Ag2NiPbO4 in P2/m
functional: LDA
remark: not the ground state
near-Fermi-level density of states (DOS, window half-width ≈ 0.2 eV): 0.211 states/eV per atom
spin polarisation of the electronic states near the Fermi level: 76.86 %
max. atomic spin moment ms: 1.402 Bohr magnetons

Cs1 Eu1 Te2 in P63/mmc, [0001] axis strained by +2.4%, remaining dimensions unchanged
functional: GGA-PBEsol
near-Fermi-level density of states (DOS, window half-width ≈ 0.2 eV): 1.383 states/eV per atom
spin polarisation of the electronic states near the Fermi level: 81.73 %
max. atomic spin moment ms: 6.358 Bohr magnetons
strain energy: 2.799 meV atom⁻¹
uniaxial stress (+ tensile, − compressive): 0.969 GPa

Ge2 Se6 Te1 in C2/m, ε_biax = +0.8% in the (010) plane
functional: rev-vdW-DF2
near-Fermi-level density of states (DOS, window half-width ≈ 0.2 eV): 0.230 states/eV per atom
strain energy: 0.539 meV atom⁻¹
⟨σ∥⟩ (tension positive): 0.501 GPa

Mo1 Nb2 Ni1 Ti2 in P4mm, ε_biax = -1.5% in the (110) plane
functional: HISS
near-Fermi-level density of states (DOS, window half-width ≈ 0.2 eV): 0.716 states/eV per atom

Au1 Pd3 Y2 in P4mm
functional: LDA
remark: doubtful
near-Fermi-level density of states (DOS, window half-width ≈ 0.2 eV): 0.426 states/eV per atom

S3 Sr1 Y2 in Immm
functional: HSEsol
near-Fermi-level density of states (DOS, window half-width ≈ 0.2 eV): 0.299 states/eV per atom

L12 Fe3Pt in Pm-3m, +1.5% uniaxial strain along [110]
functional: optB88-vdW
remark: doubtful: the cells may differ in a second way, such as a distortion that only some of them made, so their differences needn't come from the stated change
near-Fermi-level density of states (DOS, window half-width ≈ 0.2 eV): 1.088 states/eV per atom

Cu4 Pd1 Sn1 in C2
functional: r²SCAN
near-Fermi-level density of states (DOS, window half-width ≈ 0.2 eV): 0.303 states/eV per atom

IrCu2Ni in I4/mmm
functional: r²SCAN
remark: doubtful: the average over energy may be far from the value at the Fermi level itself, and can even change the other way
near-Fermi-level density of states (DOS, window half-width ≈ 0.2 eV): 1.314 states/eV per atom

Ge1 In2 Mg1 N4 in Pmm2
functional: LDA
near-Fermi-level density of states (DOS, window half-width ≈ 0.2 eV): 0.053 states/eV per atom

MnCo3Pt2Ni2 in P-4m2, at 4 GPa
functional: TM
near-Fermi-level density of states (DOS, window half-width ≈ 0.2 eV): 0.793 states/eV per atom
spin polarisation of the electronic states near the Fermi level: -24.58 %
max. atomic spin moment ms: 3.367 Bohr magnetons

Co1 In2 Si2 in C2/m, constrained to the CoAl2Si2 lattice
functional: r²SCAN
near-Fermi-level density of states (DOS, window half-width ≈ 0.2 eV): 0.301 states/eV per atom

Fr2CuF5 in P4/mmm
functional: r²SCAN
remark: doubtful: the average over energy may be far from the value at the Fermi level itself, and can even change the other way
near-Fermi-level density of states (DOS, window half-width ≈ 0.2 eV): 0.378 states/eV per atom

uranium trialuminide in Pm-3m
functional: HSEsol
remark: not the ground state
near-Fermi-level density of states (DOS, window half-width ≈ 0.2 eV): 0.392 states/eV per atom
spin polarisation of the electronic states near the Fermi level: 8.50 %
max. atomic spin moment ms: 2.333 Bohr magnetons

Ag2 La4 Mg1 Zn1 in R-3m
functional: GGA-PBEsol
near-Fermi-level density of states (DOS, window half-width ≈ 0.2 eV): 1.135 states/eV per atom
G_Hill: 10.53 GPa
Hill-averaged Young's modulus: 29.52 GPa
elastic constant C11: 73.76 GPa
elastic constant C12: 48.25 GPa
elastic constant C13: 30.00 GPa

Hf1 Pt1 Sn1 Te6 in P3m1
functional: LDA
near-Fermi-level density of states (DOS, window half-width ≈ 0.2 eV): 0.367 states/eV per atom